First-principles data

At the r2SCANh level, Rb3Hf3Ge3TaO16 [R3m] shows a calculated minimum direct band gap of 5.35 eV and a volumetric mass density of 4.44 g cm⁻³.